Pca2_1 HfO2 (111) slab in vacuum (4 cation layers), polar axis c, with 1 × (F⁻ added on the positive face and O replaced by F on the negative face) per 45 Å² cell by r2SCAN on r2SCAN+rVV10 geometries (remark: not checked against measurements) → surface energy (mean of both faces, relative to the crystal and free HF and H2O at 0 K) 0.88 J/m2, excess energy over the bulk monoclinic (P21/c) polymorph and free HF and H2O molecules at 0 K 370.1 meV per cation, energy of the uncleaved crystal above the bulk monoclinic phase (space group P21/c) 61.7 meV per cation, energy change relative to the clean slab per surface charge pair added, with HF uptake and H2O release (negative if favourable) -3.281 eV, ΔE_vac (P+ surface minus P− surface) 0.59 eV
Pca2_1 Hf0.5Zr0.5O2 (001) slab in vacuum (4 cation layers), polar axis c, Hf and Zr in alternate planes, 1×2 cell, with 1 × (O²⁻ added on the positive face and O²⁻ taken off on the negative face) per 53 Å² cell by one-shot HSE06 on r2SCAN+rVV10 orbitals and geometries (remark: not checked against measurements; it may have no barrier to the lower form; only metastable) → surface energy (mean of both faces) 1.84 J/m2, relative energy with the bulk monoclinic (P21/c) phase set to zero 826.9 meV per cation
unsupported (010) nanosheet comprising 6 cationic layers of m-ZrO2 (P21/c), with 1 × (O replaced by NH) on each face per 27 Å² cell by one-shot HSE06 on r2SCAN+rVV10 orbitals and geometries (remark: not checked against measurements) → surface energy (mean of both faces, relative to the crystal and free NH3 and H2O at 0 K) 1.98 J/m2, excess energy over the bulk monoclinic (P21/c) polymorph and free NH3 and H2O molecules at 0 K 551.2 meV per cation, formation energy per NH replacing one O of the pristine slab, using NH3 and producing H2O (negative if favorable) 1.141 eV
unsupported (001) thin film of β-phase (C2/m) Ga2O3 with a thickness of 6 cation layers, indexed on a 12.2 × 3.0 × 5.8 Å cell, 2×1 cell, with 2 HCl taken up on each face per 37 Å² cell by r2SCAN+rVV10 (remark: not checked against measurements) → surface energy (mean of both faces, relative to the crystal and free HCl at 0 K) -0.35 J/m2, energy relative to the bulk β (C2/m) phase and free HCl at 0 K -67.8 meV per cation, E_ads per HCl on the clean slab (negative if exothermic) -2.580 eV